Calculated properties

Crystal	Space group	System	Functional	Remark	Result
ScSb3Te6	R-3m	Sb vacancy	HSE06	further charges may be stable	(1+/3+) CTL above the VBM 0.04 eV; (1+/3+) CTL below the CBM 0.98 eV; (3−/1+) CTL above the VBM 0.46 eV; (3−/1+) CTL below the CBM 0.56 eV
monoclinic MgGa4O7	C2/c, #15	V_{Mg} center	HSE06	further charges may be stable	(1+/2+) CTL above the VBM 1.33 eV; (1+/2+) CTL below the CBM 3.17 eV; (1−/1+) CTL above the VBM 1.67 eV; (1−/1+) CTL below the CBM 2.83 eV; (2−/1−) CTL above the VBM 1.80 eV; (2−/1−) CTL below the CBM 2.70 eV